Calculations on BaRa₃Te₄ (barium radium telluride) [Pm-3m] with r2SCAN+rVV10 yield a volume of 46.1 Å^3/atom.